V5Mo in No. 65 by PET-OMat-S (machine-learned potential) → lowest zone-centre optic mode frequency (negative when imaginary) 145.1 cm-1
hexagonal close-packed Ti by PBEsol+DMFT → long-time d-shell moment in the paramagnet (maximum over sites) 0.136 Bohr magnetons, largest instantaneous d-electron local moment 1.679 Bohr magnetons, m*/m_band 1.213
CsSnFBr2 in No. 11 by PBEsol+D3(BJ) (remark: without LO-TO splitting) → ω_max(Γ) 419 cm-1
Ga2InAsSb2 in No. 44 by GGA-PBEsol → θ_D from elastic constants 246.6 K
NbRu2Pt in P4/mmm, +3.38% shear strain between [100] and [001] by PET-OMat-S (machine-learned potential) → strain energy per atom 10.58 meV/atom, σ_shear 6.611 GPa
GaBNAs in No. 187, +1% biaxial strain in the (0001) plane by evGW@r²SCAN → calculated E_g 0.38 eV
H2ScBr5 in P1 by rVV10 → mean atomic volume 25.5 A^3/atom
CdBe3S3Se in No. 25 by HSE → lattice parameter a 3.612 Å, b 3.612 Å, cell parameter along the c axis 10.66 Å, crystal density 3.757 g/cm³, average distance from each atom to its closest neighbor 2.193 Å, min. Cd–1NN distance 2.502 Å